First-principles data

gaseous GeH3I⁻, doublet, anion of: iodogermane by ωB97X-D3(BJ) => maximum H-Ge-I angle 145 deg